Q: What does r2SCAN+rVV10 give for NiAg₄ (space group Immm, #71)?
A: The formation energy is 0.2 eV/atom.

Q: What does r²SCAN give for Ir₅Cu (space group P4/mmm, #123) (in the Ni₅Cu lattice)?
A: The mean distance to the nearest neighbour is 2.425 Å and the mean distance from the Ir site to its 12 nearest neighbours is 2.485 Å.

Q: What does HSE06+D3 give for Si₂HCl₅ (space group P2₁/c, #14) (uniaxially strained by +3.6% along [001])?
A: The theoretical band gap is 6.2 eV.

Q: What does rVV10 give for Li4H16As3PC4O12 (space group P1) (remark: doubtful: the cell isn't fully relaxed)?
A: The theoretical smallest direct gap is 4.312 eV.

Q: What does r²SCAN give for Hf₃Si₄C₂Ge₅ (space group R3m, #160)?
A: The density is 6.503 g/cm³, the mean distance to the nearest neighbour is 2.232 Å, the lattice constant a is 3.462 Å and the lattice constant c is 76.36 Å.

Task: estimate the PBEsol+DMFT result for TaVTi₂Se₈ (space group P1̄, #2).
Answer: largest lasting moment of a d shell in the paramagnet 1.571 μB, largest instantaneous moment of a d shell 2.241 μB and mass enhancement of the quasiparticles 2.179

Q: What does r²SCAN give for Rb₂Pt₃S₄ (space group Fmmm, #69) (-3% biaxial (001) strain at constant perpendicular cell length) (remark: doubtful)?
A: The hole mass (harmonic mean over directions) is 1.705 m_e.

Q: What does GGA-PBEsol give for MnBeSe₂ (space group P4̄m2, #115) (120° spiral spin structure)?
A: The largest spin moment on one atom is 4.077 μB and the energy relative to the parallel start is -195.0 meV per Mn atom.